DFT results

R8 germanium (R-3, No. 148) | PBE | density of states within about 0.2 eV of the Fermi level: 0.138 states/eV per atom